Computed values

* marcasite-type iron diphosphide, +4.5% biaxial (001) strain at constant perpendicular cell length: GGA-PBEsol mean in-plane normal stress in the tension-positive convention 20.23 GPa
* Hf<sub>4</sub>ZnSn intermetallic [C2/m], under biaxial strain of -1.5% in the (001) plane: revPBE electronic density of states near the Fermi level (within about 0.2 eV) 0.464 states/eV per atom, E(ε) − E(0) 4.662 meV/atom, mean in-plane normal stress in the tension-positive convention -2.212 GPa
* 3R-tungsten disulfide: vdW-DF-cx enthalpy of formation -1.03 eV/atom; vs measured: WS2 (P63/mmc): formation enthalpy = -62 kcal/mol (298 K)
* Sn<sub>2</sub>ScSrSi<sub>2</sub> [Amm2]: GGA-PBE electronic density of states near the Fermi level (within about 0.2 eV) 0.431 states/eV per atom
* MoSSe, two-dimensional crystal: GGA-PBEsol (remark: without LO-TO splitting) highest-frequency Γ mode without LO–TO splitting 428 cm^-1
* BST50 [Pmm2], under uniaxial strain of +2.4% in the [001] direction: LDA (remark: doubtful) reciprocal of the direction-averaged inverse hole effective mass 1.226 m0
* Hf3Nb3C4 [P3m1], at 7.5 GPa: GGA-PBE electronic density of states near the Fermi level (within about 0.2 eV) 0.479 states/eV per atom
* InGaAlN3 [P3m1], +2.25% biaxial strain in the (0001) plane, other dimensions held: GGA-PBE m<sub>e</sub>* 0.13 m0
* GeSi<sub>3</sub>O<sub>8</sub> [Fmm2]: revPBE (remark: doubtful) reciprocal of the direction-averaged inverse hole effective mass 1.628 m0
* AuBS<sub>2</sub> [P3m1]: SevenNet-0 (machine-learned potential) volume 16.0 Å3/atom
* MoW<sub>2</sub>Ta<sub>2</sub>N<sub>5</sub> [P3m1]: TPSS (remark: doubtful: it includes the strain energy of another functional's geometry) enthalpy of formation -0.55 eV/atom
* Rb<sub>3</sub>NaH<sub>4</sub> [Pmmm], under uniaxial strain of +1% in the [010] direction: HSE06@PBE theoretical VBM–CBM gap 3.33 eV
* Al<sub>2</sub>CoCu [P4/mmm]: PET-OMat-S (machine-learned potential) elastic stiffness coefficient c<sub>44</sub> 111.3 GPa, Poisson's ratio (Hill) 0.296, polycrystalline P-wave velocity 6.230 km/s, shear sound speed (polycrystalline) 3.355 km/s, Debye characteristic temperature from elastic data 481.3 K
* PdPt<sub>2</sub>Co<sub>3</sub> [P4/mmm], under uniaxial strain of +1.6% in the [110] direction: GGA-PBE electronic density of states near the Fermi level (within about 0.2 eV) 1.125 states/eV per atom, spin polarization P close to the Fermi level -68.96 %, max. atomic spin moment m<sub>s</sub> 1.903 μB
* tetragonal lead titanate [P4mm], +2.4% biaxial (100) strain at constant perpendicular cell length: GGA-PBE static dielectric constant ε<sub>0</sub> 31.4; vs measured: unstrained PbTiO3 (P4mm): static permittivity = 200 (ceramic, approximate)
* wurtzite gallium arsenide, -2.4% strain along [1-100], no Poisson relaxation: GFN1-xTB (tight binding) lowest optical phonon frequency at Γ (imaginary shown as negative) 44.47 cm^-1